Computed values

## Fm-3m Pt(111) on Pa-3 PdSb2(100), fit 3
r2SCAN+rVV10 results
W_sep: 2.32 J m⁻²
shortest interatomic distance across the interface: 2.52 Å
work function difference (Pt minus PdSb2): 1.07 eV